Computed values

| Compound | Symmetry | Case | Functional | Remark | Result |
|---|---|---|---|---|---|
| GeSY(101) surface | No. 129 | 17.2 Å thick film | vdW-DF-cx | doubtful: it includes the strain energy of another functional's geometry | γ_surf 1.10 J/m^2 |
| GdMn2Si2 | I4/mmm | (100) surface, 3.9 Å film | PBEsol | - | average DOS within approximately ±0.2 eV of the Fermi level 0.929 states/eV per atom; spin polarization P close to the Fermi level -26.29 %; maximum site-projected spin moment 6.903 μB |
| Co4Ga5Rh(110) surface | No. 123 | 6.1 Å thick film | PBEsol | - | workfunction 4.90 eV |
| Al2CY6(111) surface | No. 225 | 22.1 Å thick film | PBEsol | - | γ_surf 1.10 J/m^2 |
| Sn3ZnO4 | Amm2 | sheet, 2 layers | HISS | doubtful | CBM depth below vacuum 2.53 eV |
| CaSe4Sn3 | No. 65 | neutral Sn-on-Se antisite defect (Sn_Se) (next to 1 Ca and 5 Sn), supercell of 32 atoms | SOGGA | - | theoretical energy gap between occupied and unoccupied states 0.000 eV |
| CHf4NZr4 | No. 12 | - | PBEsol | - | ΔE_f -0.60 eV/atom |
| PtRh3(0001) surface | No. 194 | 6.6 Å thick film | r2SCAN | - | average DOS within approximately ±0.2 eV of the Fermi level 1.803 states/eV per atom |
| B2Rh5Sc2Ti | No. 127 | C substituting for B (C_B), on 1 of 8 sublattice sites | r2SCAN+SOC | - | substitution energy E_sub 2.19 eV |
| La2NaO6Ru | No. 14 | Ca substituting for Na (Ca_Na), on 1 of 4 sublattice sites | r2SCAN | not the ground state | a 5.626 Å; unit cell dimension b 5.915 Å; unit cell dimension c 9.814 Å; mean dopant-site bond length (CN = 6) 2.274 Å; relative variation of the volume per atom 0.589 % |
| Nb3Se2 | Fmmm | - | r2SCAN+D3(BJ) | - | mean atomic volume 19.2 Å^3/atom |
| Mg5AgIn4 | P4/mmm | (110) surface, 4.6 Å film | LDA | - | average DOS within approximately ±0.2 eV of the Fermi level 0.491 states/eV per atom |
| AgAl6Sr | No. 123 | - | HSE06 | - | ΔE_f -0.17 eV/atom |
| Be2Hg9MgS6Te6 | No. 8 | - | SCAN+rVV10 | doubtful: it includes the strain energy of another functional's geometry | ΔE_f -0.30 eV/atom |
| Ca3Cu2Ga9 | No. 12 | neutral Ga vacancy (V_Ga) (8-fold site), supercell of 28 atoms | AM05 | - | average DOS within approximately ±0.4 eV of the Fermi level 0.320 states/eV per atom |
| FrLiPo | P4/nmm | - | PBEsol | - | theoretical largest eigenvalue gap in the neighborhood of the Fermi level 1.188 eV; theoretical energy gap between occupied and unoccupied states 1.188 eV |
| Al2CuRh | No. 225 | neutral Rh vacancy (V_Rh), supercell of 32 atoms | r2SCAN | - | average DOS within approximately ±0.4 eV of the Fermi level 0.361 states/eV per atom |
| Br3CuFr4 | No. 65 | - | r2SCAN | - | K_0 10 GPa |
| AlLa2Mg(110) surface | No. 123 | 5.3 Å thick film | r2SCAN | - | workfunction 3.24 eV |
| N7Ti3Zr4 | No. 2 | - | AM05 | - | average DOS within approximately ±0.4 eV of the Fermi level 0.384 states/eV per atom |
| Hf2GaN | R-3m | Pb substituting for Hf, 1 in 14 | r2SCAN | - | average DOS within approximately ±0.4 eV of the Fermi level 0.341 states/eV per atom |
| GaIr2Ti(100) surface | No. 139 | 6.1 Å thick film | WC | - | workfunction 4.60 eV |
| V5W11 | No. 123 | neutral vanadium vacancy (Vac_V) (site 1 of 3), supercell of 32 atoms | r2SCAN | - | average DOS within approximately ±0.4 eV of the Fermi level 0.589 states/eV per atom |
| Ca2Cu4PSi3 | No. 99 | neutral Cu-on-Si antisite defect (Cu_Si) (site 3 of 3), supercell of 40 atoms | LDA | - | average DOS within approximately ±0.4 eV of the Fermi level 0.278 states/eV per atom |